First-principles data

Compound & Space group & Case & Theory & Result & measured \\
\hline
LaP5 & P21/m & - & LDA & TDDFT absorption depth at 30.4 nm 92.9 nm; TDDFT absorption depth at 58.4 nm 17.5 nm; reflectance at a wavelength of 30.4 nm from time-dependent density functional theory 0.44 %; reflectance at a wavelength of 58.4 nm from time-dependent density functional theory 6.8 %; ratio of the absorption depth at 30.4 nm to that at 58.4 nm 5.3 & - \\
TlLiSe & P4/nmm, no. 129 & - & r²SCAN+rVV10 & crystallographic density D$_x$ 6.81 g cm⁻³; E$_{hull}$ (compound itself excluded from the hull) 32 meV/atom; cohesive energy (E$_{coh}$) 3.12 eV/atom & - \\
GaSiP & P3m1, no. 156 & - & r²SCAN & cell volume per atom 20.2 Å³/atom & - \\
BeCoNaH$_6$ & P3m1, no. 156 & - & r²SCAN & cell volume per atom 9.9 Å³/atom & - \\
Sn$_2$K & P6$_3$/mmc, no. 194 & - & r²SCAN & net magnetic moment μ 0.00 μB per atom & - \\
Zr$_6$MnI$_{12}$ & R$\bar{3}$, no. 148 & - & PBEsol & full-QHA α$_V$/3 at room temperature (PBEsol) 32.7 ppm/K; degree of compensation of positive thermal expansion by NTE modes at room temperature, calculated with PBEsol 0.0 %; adiabatic compression heating coefficient at room temperature calculated with PBEsol 17.0 K/GPa & - \\
ZrO(C4O4) & Pm & - & r²SCAN+rVV10 & net magnetic moment μ 0.00 μB per atom & - \\
Zr2CSb & P63/mmc & wavelength: 450, thickness: 10 & PBEsol, for the best-conducting or the mean polarisation & lowest plasmon energy for the electric field along the most conductive direction or averaged over directions 17.89 eV & - \\
beta-beryllium hydroxide & - & - & TASK & calculated E$_{gap}$ 8.33 eV & - \\
HgPbAg$_2$Cl$_6$ & R$\bar{3}$, no. 148 & spin-paired calculation & r²SCAN+rVV10 & cell volume per atom 26.2 Å³/atom & - \\
Bi$_3$NaO$_4$Br$_2$ & Amm2, no. 38 & - & r²SCAN & crystallographic density D$_x$ 7.38 g cm⁻³; E$_{hull}$ (compound itself excluded from the hull) -29 meV/atom; cohesive energy (E$_{coh}$) 3.60 eV/atom & - \\
SnHf$_2$BaO$_6$ & R3m, no. 160 & - & r²SCAN+rVV10 & net magnetic moment μ 0.00 μB per atom & - \\
Ti2Ni4P3 & Amm2 & - & PBEsol & cell volume per atom 11.7 Å³/atom & - \\
SrCs$_2$H$_2$F$_2$ & I4/mmm, no. 139 & - & r²SCAN & strongest IR peak position 326 cm-1; I$_{IR}$ of the most intense line 2916 km/mol per formula unit; total IR intensity per unit volume 38.67 km/mol per Å³; relative contribution of the strongest band to the total infrared intensity 43 %; maximum phonon frequency ω$_{max}$ at the Gamma point (no NAC) 915 cm-1 & - \\
Hg$_3$Se & P4/mmm, no. 123 & - & r²SCAN & cell volume per atom 26.5 Å³/atom & - \\
Co$_2$ScSi$_2$ & I4/mmm, no. 139 & - & r²SCAN+rVV10 & cell volume per atom 13.3 Å³/atom & - \\
Ga$_2$BAs$_3$O$_{12}$ & I$\bar{4}$, no. 82 & - & HSE06 & net magnetic moment μ 0.00 μB per atom & - \\
phenakite-type lithium selenate & - & temperature: 300 & r²SCAN & largest eigenvalue of κ$_{lat}$ (r2SCAN, phonon BTE, T = 300 K) 5.57 W/mK; lattice contribution to the thermal conductivity at room temperature (directional average, single isotope per element, r2SCAN + BTE) 4.16 W/mK; 4-phonon to total scattering rate ratio for heat-carrying modes (phonon BTE, r2SCAN, 300 K) 18 %; Λ$_{50}$ at room temperature (phonon BTE, r2SCAN) 46.5 nm & - \\
Cs$_2$Na$_3$C$_2$N$_7$ & Cm, no. 8 & - & PBEsol & crystallographic density D$_x$ 3.37 g cm⁻³ & - \\
BiInCs$_2$H$_2$ & Imm2, no. 44 & - & G₀W₀@r²SCAN (with r²SCAN's spin-orbit coupling added) & calculated direct QP gap (G₀W₀+SOC) 1.93 eV; calculated offset of the smallest direct gap above the band gap in G0W0 with SOC 0.02 eV & - \\
Zr$_3$RbC$_2$O$_2$ & R$\bar{3}$m, no. 166 & - & r²SCAN & heat of formation -1.89 eV/atom & - \\
SiCN & Pbcn, no. 60 & - & r²SCAN+rVV10 with independent particles and HSE06's gap & high-frequency dielectric constant ε$_∞$ in the independent-particle approximation 5.39; spread of the absorption onset energy E$_{onset}$ between polarisations 0.15 eV; maximum theoretical power conversion efficiency (PCE) of a solar absorber layer 500 nm thick 25.0 %; linear absorption coefficient at a wavelength of 589 nm 37.50 per μm & - \\
Lu7Ni2Te2 & Imm2 & - & r²SCAN+rVV10 & current spin polarization P (majority minus minority) 0.0 %; Fermi velocity (RMS average) 2.41 10⁵ m/s; ħω_p (minimum over directions) 0.86 eV; ρλ product 28.4 10⁻¹⁶ Ω m²; ρ × λ (best axis) 11.9 10⁻¹⁶ Ω m²; ρλ along the worst axis 143.7 10⁻¹⁶ Ω m² & - \\
bismuth monobromide & C2/m, no. 12 & - & rev-vdW-DF2 & net magnetic moment μ 0.00 μB per atom & - \\
In6PbTe2 & I4mm & - & r²SCAN & crystallographic density D$_x$ 6.78 g cm⁻³; E$_{hull}$ (compound itself excluded from the hull) 172 meV/atom; cohesive energy (E$_{coh}$) 2.46 eV/atom; density of states at the Fermi level 0.49 per eV per atom & - \\
Ti$_5$Ba$_6$GeO$_{18}$ & Amm2, no. 38 & - & r²SCAN+rVV10 & net magnetic moment μ 0.00 μB per atom & - \\
sodium thioantimonite & P2$_1$3, no. 198 & - & r²SCAN & heat of formation -1.04 eV/atom & - \\
CdI2-type zinc hydroxide & - & - & r²SCAN+rVV10 & crystallographic density D$_x$ 4.18 g cm⁻³; E$_{hull}$ (compound itself excluded from the hull) 17 meV/atom; cohesive energy (E$_{coh}$) 3.70 eV/atom & density 4 g/cm³ (CdI2 type (C6), high-pressure form, powder, synthesised above 120 kbar at 400 C) \\
Tl2SnS2 & Fddd & - & HSE06 & calculated E$_{gap}$ 0.31 eV & - \\
C54 NbSi2 & Fddd & - & r²SCAN+rVV10 & heat of formation -0.54 eV/atom & NbSi2 (P6222): formation enthalpy -32.1 kcal/mol (298 K) \\
Hf$_2$MgCaN$_4$ & R$\bar{3}$m, no. 166 & - & r²SCAN & heat of formation -1.73 eV/atom & - \\
AgBaPS$_4$ & I$\bar{4}$, no. 82 & - & at 0 K, r²SCAN & largest clamped electro-optic coefficient 4.32 pm/V; maximum clamped electro-optic figure of merit n³r 48.1 pm/V; largest clamped electro-optic figure of merit n³r/ε with ε along the field 5.34 pm/V & - \\